Computed values

Crystal	Symmetry	Functional	Result
Mn2ThO6	C2/m	HSE	calculated energy band gap 2.2 eV
K5Cl4F	I4/mmm	HSE	calculated Eg (direct) 6.31 eV; calculated SOC-corrected band gap 6.27 eV
Ca2AuZn4Ge3	P-4m2	r²SCAN	mean atoms-in-molecules (AIM) basin volume for Ca 14.3 Å3; mean atoms-in-molecules (AIM) basin volume for Au 25.2 Å3; mean atoms-in-molecules (AIM) basin volume for Zn 16.1 Å3; mean atoms-in-molecules (AIM) basin volume for Ge 23.9 Å3
Cs2Sr3Cl8	C2/m	r2SCAN+rVV10	splitting of the top two valence bands 0.00 eV